Simulation summary

ordered Ge0.125Si0.875 in I-42m, tetragonal
functional: PET-MAD-S 1.6 (machine-learned potential)
VRH shear modulus G: 54.07 GPa
Hill Young's modulus E_H: 133.8 GPa
C11: 137.6 GPa
C12: 58.59 GPa
C13: 58.39 GPa
C33: 137.7 GPa

MgMnSc4Se8 in F-43m, cubic
functional: GGA-PBEsol
E_f: -1.44 eV atom⁻¹

Al2BN3 in P63mc, hexagonal
functional: PBE+D2
calculated E_g^dir: 4.628 eV

Al6Cu3Pt in Pm, monoclinic, +1% uniaxial strain along [001]
functional: GGA-PBEsol
DOS within ~0.2 eV of E_F: 0.271 states/eV per atom
E_strained − E_unstrained: 0.604 meV/atom
uniaxial stress σ (positive in tension): 1.437 GPa

FeMnO6V in P42nm, tetragonal
functional: PBE+U
unit cell dimension a: 4.562 angstrom
c lattice constant: 8.798 angstrom

Mn4NiZn5 in Cmmm, orthorhombic, +3% biaxial strain in the (001) plane
functional: GGA-PBEsol
average volume per atom: 12.6 Å³ per atom

CoRu in P4/nmm, tetragonal
functional: GGA-PBEsol
calculated E_g: 0.00 eV

AlP2Sc in P3m1, trigonal
functional: PET-OMat-S (machine-learned potential)
remark: without LO-TO splitting
highest optical phonon frequency at Γ: 377 1/cm

ordered Al0.25In0.25Ga0.5Sb in Pm, monoclinic, +1.6% biaxial strain in the (001) plane
functional: GGA-PBE
E_strained − E_unstrained: 4.019 meV/atom

AlAsBN in R3m, rhombohedral
functional: DFT-LDA
remark: doubtful: the gap is so narrow that the bands may be inverted
harmonic average of the effective mass of holes over crystal directions: 0.320 m_e

Cu3Mg2O5 in Imm2, orthorhombic
functional: DFT-LDA
average volume per atom: 11.2 Å³ per atom

LuAuSn in F-43m, at 1 GPa
functional: MACE-MPA-0 (machine-learned potential)
lowest Γ-point phonon frequency excluding acoustic modes (imaginary reported as negative): 117.8 1/cm

S2Si in Pa-3, cubic
functional: DFT-LDA
E_f: -0.39 eV atom⁻¹
observed: S2Si (Ibam): formation enthalpy = -250.6 kJ/mol (298 K)

RuFeS4 in P2/m
functional: DFT-LDA
calculated E_g^dir: 1.010 eV

cubic FeLaO3
functional: RPBE
net magnetic moment μ: 0.63 μB per atom
observed: FeLaO3 (orthorhombic perovskite, Pnma): saturation moment per atom = 0.0088 μB (single crystal, in a saturating field, weak ferromagnetic moment of canted antiferromagnet, bulk)

rhombohedral BaO3Ti
functional: GGA-PBEsol
E_f: -3.23 eV atom⁻¹
observed: BaO3Ti (P4mm): formation enthalpy = -3.4405 eV/atom (298 K)

Fe2CoNiB4 in Pm
functional: GGA-PBEsol
average volume per atom: 7.7 Å³ per atom

ordered Zr0.5Ti0.5H in Pmmm, orthorhombic, +3% uniaxial strain along [010], other dimensions held
functional: GGA-PBEsol
calculated E_g: 0.00 eV

GaHg2K in F-43m, cubic
functional: PET-MAD-S 1.6 (machine-learned potential)
average volume per atom: 26.1 Å³ per atom

MgSiO3 in C2/m
functional: GGA-PBEsol
bulk elastic modulus: 171 GPa
observed: MgSiO3 (perovskite, Pnma): bulk modulus = 247 GPa

Ag2CuSn in Pm, monoclinic, +3.6% uniaxial strain along [010], other dimensions held
functional: GGA-PBE
mean nearest-neighbor separation: 2.863 angstrom
distance from silver to the closest atom in its first coordination shell: 2.829 angstrom
longest Ag–X distance (X = first-shell neighbor): 3.154 angstrom

Al3CuIr in P3m1, trigonal, -2.4% biaxial strain in the (10-10) plane
functional: PET-MAD-S 1.6 (machine-learned potential)
E_strained − E_unstrained: 15.78 meV/atom
mean in-plane stress (negative in compression): -7.229 GPa

ordered Mg0.125Cd0.375Zn0.5O in P3m1, trigonal, +2.25% biaxial strain in the (0001) plane
functional: CHGNet 0.3.0 (machine-learned potential)
E_strained − E_unstrained: 5.340 meV/atom
mean in-plane stress (negative in compression): 2.564 GPa

CoCuNb in Imma, orthorhombic, -0.8% biaxial strain in the (001) plane
functional: r²SCAN
net magnetic moment μ: 0.56 μB per atom

CN3Ti8 in C222, orthorhombic, +3% biaxial strain in the (001) plane
functional: GGA-PBEsol
average volume per atom: 13.0 Å³ per atom

LaCo2As2 in I4/mmm, +3% biaxial strain in the (001) plane, other dimensions held
functional: SevenNet-0 (machine-learned potential)
E_strained − E_unstrained: 23.09 meV/atom
mean in-plane stress (negative in compression): 6.610 GPa

Co3GeNiSi3 in R3, rhombohedral, -2% biaxial strain in the (0001) plane
functional: GGA-PBEsol
DOS within ~0.2 eV of E_F: 0.400 states/eV per atom
mean in-plane stress (negative in compression): -8.431 GPa

LiPt in P-6m2, hexagonal
functional: GGA-PBEsol
ab-plane ρ × λ: 7.360 10⁻¹⁶ Ω m²
product of resistivity and electron mean free path along the c direction: 32.06 10⁻¹⁶ Ω m²

C3Nb4W2 in C2/m, monoclinic
functional: PET-OMAD-S (machine-learned potential)
E_f: -0.39 eV atom⁻¹

CdP2Ru in R3m, rhombohedral
functional: SevenNet-0 (machine-learned potential)
remark: doubtful: it relaxed to a cell whose proportions differ from the given one's by over 8%; without LO-TO splitting
highest optical phonon frequency at Γ: 403 1/cm

W3MoS12 in P4/mmm
functional: GGA-PBEsol
E_f: -0.02 eV atom⁻¹

Cs2TiCl3Br3 in R3m, at 4.5 GPa
functional: GW (G₀W₀@PBE)
calculated E_g^dir: 3.534 eV